We ran HSE06 on r²SCAN geometries on an O atom (of a hydroxyl; neighbours Ga at 1.87 Å (which has 4 O), Ga at 1.89 Å (5 O); H at 1.016 Å; 1.02 Å from the defect) at interstitial H (charge +1; as a hydroxyl; nearest metals Ga at 2.3 Å, Ga at 2.6 Å, In at 2.7 Å, Ga at 2.8 Å and In at 3.0 Å) in a-In–Ga–Zn–O with cation ratio In:Ga:Zn = 1:2:1 (remark: such values missed their lab check; a learned potential made the glass) and found that its ¹⁷O QCC (C_Q) is 6.39 MHz and its asymmetry parameter η of the electric field gradient tensor is 0.53.

When an O atom (bonded to 2 Ga and 1 Zn; 3.43 Å from the defect) at an O vacancy with one H 2.4 Å away (charge -1; as H on metal; the missing O was bonded to 2 Ga and 1 Zn; the metals nearest to the vacant site are Ga at 1.5 Å, Zn at 1.7 Å, Ga at 2.1 Å, Ga at 2.6 Å and Ga at 2.9 Å) in non-crystalline Ga-Zn oxide of metal composition Ga:Zn = 5:1 is calculated with HSE06 on r²SCAN geometries (remark: such values missed their lab check; a learned potential made the glass; metals trap two of the electrons), the ¹⁷O QCC (C_Q) is -5.44 MHz.

We ran HSE06 on r²SCAN geometries on an O atom (bonded to 3 In; 2.82 Å from the defect) at two interstitial H from a split H2 (charge 0; as one H on metal and a hydroxyl; the metals nearest to either H are In at 1.8 Å, Zn at 2.3 Å, In at 2.6 Å, In at 2.8 Å and In at 3.2 Å) in non-crystalline In-Zn oxide of metal composition In:Zn = 5:1 (remark: such values missed their lab check; a learned potential made the glass) and found that its ¹⁷O QCC (C_Q) is 5.03 MHz.

We ran HSE06 on r²SCAN geometries on an O atom (bonded to 1 Ga and 2 Zn; 3.61 Å from the defect) at an O vacancy (charge 0; the missing O was bonded to 1 Ga and 3 Zn; nearest metals Ga at 1.4 Å, Zn at 1.7 Å, Zn at 2.0 Å, Zn at 2.3 Å and Zn at 3.4 Å) in non-crystalline Ga-Zn oxide of metal composition Ga:Zn = 1:5 (remark: such values missed their lab check; a learned potential made the glass) and found that its ¹⁷O QCC (C_Q) is 5.24 MHz.

When an O atom (bonded to 3 In; 2.86 Å from the defect) at interstitial H (charge -1; as a hydroxyl; nearest metals In at 2.6 Å, In at 2.7 Å, In at 2.8 Å, In at 2.8 Å and In at 2.9 Å) in In2O3 (amorphous) is calculated with HSE06 on r²SCAN geometries (remark: such values missed their lab check; a learned potential made the glass; metals trap two of the electrons, and in HSE06 such forms are almost never as stable as charge +1; includes a lasting rearrangement of the glass), the ¹⁷O QCC (C_Q) is 2.50 MHz.

When an O atom (bonded to 1 In and 2 Ga; 3.22 Å from the defect) at an O vacancy holding one H (charge -1; as H on metal; the missing O was bonded to 1 In, 1 Ga and 1 Zn; nearest metals Ga at 1.5 Å, In at 1.8 Å, Zn at 2.3 Å, In at 3.4 Å and Ga at 3.6 Å) in a-In–Ga–Zn–O with cation ratio In:Ga:Zn = 1:4:1 is calculated with HSE06 on r²SCAN geometries (remark: such values missed their lab check; a learned potential made the glass; metals trap two of the electrons, and in HSE06 such forms are almost never as stable as charge +1), the ¹⁷O QCC (C_Q) is 6.50 MHz.

When an O atom (bonded to 1 In and 3 Zn at 1.93 to 2.19 Å) in a-In–Ga–Zn–O with cation ratio In:Ga:Zn = 2:1:3 (defect-free, quenched sample 7) is calculated with LAK on r²SCAN geometries (remark: such values missed their lab check; a learned potential made the glass), the ¹⁷O QCC (C_Q) is -1.93 MHz.

We ran LAK on r²SCAN geometries on an O atom (bonded to 1 In and 2 Ga at 1.85 to 2.08 Å) in non-crystalline In-Ga oxide of metal composition In:Ga = 1:1 (defect-free, quenched sample 6) (remark: such values missed their lab check; a learned potential made the glass) and found that its ¹⁷O QCC (C_Q) is 4.60 MHz.

We ran r²SCAN on an O atom (bonded to 4 Zn; 3.15 Å from the defect) at an O vacancy (charge +2; the missing O was bonded to 4 Zn; nearest metals Zn at 2.1 Å, Zn at 2.4 Å, Zn at 2.5 Å, Zn at 3.1 Å and Zn at 3.2 Å) in non-crystalline In-Zn oxide of metal composition In:Zn = 1:5 (remark: such values missed their lab check; a learned potential made the glass; includes a lasting rearrangement of the glass) and found that its ¹⁷O QCC (C_Q) is 2.46 MHz and its asymmetry parameter η of the electric field gradient tensor is 0.86.

We ran LAK on r²SCAN geometries on an O atom (bonded to 3 Ga; 2.86 Å from the defect) at an O vacancy (charge +2; the missing O was bonded to 2 Ga; nearest metals Ga at 2.2 Å, Ga at 2.7 Å, Ga at 2.9 Å, In at 3.4 Å and In at 3.5 Å) in non-crystalline In-Ga oxide of metal composition In:Ga = 1:2 (remark: such values missed their lab check; a learned potential made the glass) and found that its ¹⁷O QCC (C_Q) is 6.13 MHz.

We ran LAK on r²SCAN geometries on an O atom (bonded to 3 In; to 3 In and 1 Ga without the defect; 2.69 Å from the defect) at interstitial H (charge -1; as a hydroxyl; nearest metals Ga at 2.3 Å, In at 2.4 Å, Ga at 2.6 Å, In at 2.6 Å and In at 3.4 Å) in non-crystalline In-Ga oxide of metal composition In:Ga = 3:1 (remark: such values missed their lab check; a learned potential made the glass; it may ionize in a larger cell; metals trap two of the electrons, and in HSE06 such forms are almost never as stable as charge +1) and found that its ¹⁷O QCC (C_Q) is 5.60 MHz.

When an O atom (bonded to 3 Ga; 2.37 Å from the defect) at an O vacancy with one H 2.3 Å away (charge -1; as H on metal; the missing O was bonded to 2 Ga and 1 Zn; the metals nearest to the vacant site are Zn at 1.2 Å, Ga at 1.7 Å, Ga at 2.5 Å, Ga at 3.0 Å and Ga at 3.1 Å) in non-crystalline Ga-Zn oxide of metal composition Ga:Zn = 2:1 is calculated with r²SCAN (remark: such values missed their lab check; a learned potential made the glass; metals trap two of the electrons), the ¹⁷O QCC (C_Q) is 6.13 MHz and the asymmetry parameter η of the electric field gradient tensor is 0.48.

We ran HSE06 on r²SCAN geometries on an O atom (of a hydroxyl; neighbours Ga at 1.88 Å (which has 4 O), Zn at 1.99 Å (4 O); H at 0.985 Å; 0.99 Å from the defect) at interstitial H (charge -1; as a hydroxyl; nearest metals Zn at 2.4 Å, Ga at 2.5 Å, Ga at 2.6 Å, Zn at 2.6 Å and Ga at 2.9 Å) in non-crystalline Ga-Zn oxide of metal composition Ga:Zn = 1:1 (remark: such values missed their lab check; a learned potential made the glass; metals trap two of the electrons) and found that its ¹⁷O QCC (C_Q) is 6.75 MHz and its asymmetry parameter η of the electric field gradient tensor is 0.75.

When an O atom (bonded to 3 Ga; 3.76 Å from the defect) at an O vacancy (charge +2; the missing O was bonded to 3 Ga; nearest metals Ga at 1.8 Å, Ga at 2.3 Å, Ga at 2.4 Å, Ga at 2.5 Å and In at 3.5 Å) in amorphous In-Ga oxide (In:Ga = 1:5) is calculated with LAK on r²SCAN geometries (remark: such values missed their lab check; a learned potential made the glass), the ¹⁷O QCC (C_Q) is 4.95 MHz.

We ran r²SCAN on an O atom (bonded to 2 In and 1 Ga; 3.01 Å from the defect) at an O vacancy holding one H (charge +1; as H on metal; the missing O was bonded to 3 In and 1 Zn; nearest metals In at 2.2 Å, In at 2.3 Å, Zn at 2.5 Å, In at 2.6 Å and Ga at 3.3 Å) in amorphous In-Ga-Zn oxide (In:Ga:Zn = 4:1:1) (remark: such values missed their lab check; a learned potential made the glass) and found that its ¹⁷O QCC (C_Q) is 4.90 MHz and its asymmetry parameter η of the electric field gradient tensor is 0.26.

When an O atom (bonded to 4 In; 3.27 Å from the defect) at an O vacancy (charge +2; the missing O was bonded to 4 In; nearest metals In at 2.1 Å, In at 2.2 Å, In at 2.5 Å, In at 2.7 Å and In at 3.0 Å) in a-In–Ga–Zn–O with cation ratio In:Ga:Zn = 10:1:1 is calculated with LAK on r²SCAN geometries (remark: such values missed their lab check; a learned potential made the glass; includes a lasting rearrangement of the glass), the ¹⁷O QCC (C_Q) is 3.31 MHz.

When an O atom (bonded to 2 In and 2 Zn; to 2 In and 1 Zn without the defect; 3.38 Å from the defect) at interstitial H (charge -1; as a hydroxyl; nearest metals Zn at 2.5 Å, Zn at 2.6 Å, Zn at 2.7 Å, Zn at 2.8 Å and Zn at 2.9 Å) in non-crystalline In-Zn oxide of metal composition In:Zn = 1:2 is calculated with HSE06 on r²SCAN geometries (remark: such values missed their lab check; a learned potential made the glass; it may ionize in a larger cell; metals trap two of the electrons, and in HSE06 such forms are almost never as stable as charge +1; includes a lasting rearrangement of the glass), the ¹⁷O QCC (C_Q) is 2.15 MHz.

When an O atom (bonded to 2 In and 2 Ga; 3.29 Å from the defect) at an O vacancy (charge 0; the missing O was bonded to 3 In; nearest metals In at 1.7 Å, In at 2.0 Å, In at 2.2 Å, In at 3.2 Å and In at 3.3 Å) in amorphous In-Ga oxide (In:Ga = 2:1) is calculated with r²SCAN (remark: such values missed their lab check; a learned potential made the glass; the sign means little, as η is near 1), the ¹⁷O QCC (C_Q) is -4.03 MHz and the asymmetry parameter η of the electric field gradient tensor is 0.95.

We ran LAK on r²SCAN geometries on an O atom (bonded to 2 In and 1 Zn; to 3 In and 1 Zn without the defect; 2.78 Å from the defect) at an O vacancy with one H 3.4 Å away (charge -1; as H on metal; the missing O was bonded to 3 In and 1 Zn; the metals nearest to the vacant site are Ga at 1.6 Å, In at 1.7 Å, In at 2.4 Å, Zn at 3.0 Å and In at 3.6 Å) in amorphous In-Ga-Zn oxide (In:Ga:Zn = 2:1:1) (remark: such values missed their lab check; a learned potential made the glass; metals trap two of the electrons, and in HSE06 such forms are almost never as stable as charge +1) and found that its ¹⁷O QCC (C_Q) is 4.40 MHz.

We ran r²SCAN on an O atom (bonded to 2 In and 1 Zn; 2.68 Å from the defect) at an O vacancy holding two H (charge +2; as one H on metal and a hydroxyl; the missing O was bonded to 2 In and 2 Zn; nearest metals Zn at 1.9 Å, In at 2.1 Å, Zn at 2.6 Å, In at 3.0 Å and In at 3.6 Å) in non-crystalline In-Zn oxide of metal composition In:Zn = 1:1 (remark: such values missed their lab check; a learned potential made the glass) and found that its ¹⁷O QCC (C_Q) is 2.40 MHz and its asymmetry parameter η of the electric field gradient tensor is 0.41.

We ran LAK on r²SCAN geometries on an O atom (bonded to 2 Ga and 1 Zn at 1.84 to 1.95 Å) (the higher in coupling of 2 such) in a-In–Ga–Zn–O with cation ratio In:Ga:Zn = 1:3:6 (defect-free, quenched sample 8) (remark: such values missed their lab check; a learned potential made the glass) and found that its ¹⁷O QCC (C_Q) is 4.29 MHz.

We ran HSE06 on r²SCAN geometries on an O atom (bonded to 3 Ga; 2.70 Å from the defect) at an O vacancy holding one H (charge +1; as H on metal; the missing O was bonded to 3 Ga; nearest metals Ga at 1.8 Å, Ga at 2.2 Å, Ga at 2.3 Å, Ga at 3.1 Å and Ga at 3.6 Å) in Ga2O3 (amorphous) (remark: such values missed their lab check; a learned potential made the glass) and found that its ¹⁷O QCC (C_Q) is 4.92 MHz.

We ran LAK on r²SCAN geometries on an O atom (bonded to 2 In and 1 Zn; 3.81 Å from the defect) at interstitial H (charge -1; as H on metal; nearest metals In at 2.0 Å, In at 2.0 Å, Ga at 2.6 Å, Zn at 3.2 Å and In at 3.3 Å) in a-In–Ga–Zn–O with cation ratio In:Ga:Zn = 2:3:1 (remark: such values missed their lab check; a learned potential made the glass; usually not the lowest form at this charge) and found that its ¹⁷O QCC (C_Q) is 5.33 MHz.

When an O atom (bonded to 2 Ga and 1 Zn; 3.54 Å from the defect) at an O vacancy (charge +2; the missing O was bonded to 3 In; nearest metals In at 2.1 Å, In at 2.2 Å, In at 2.4 Å, Ga at 3.2 Å and In at 3.3 Å) in InGaZnO4 (amorphous) is calculated with HSE06 on r²SCAN geometries (remark: such values missed their lab check; a learned potential made the glass), the ¹⁷O QCC (C_Q) is 5.95 MHz.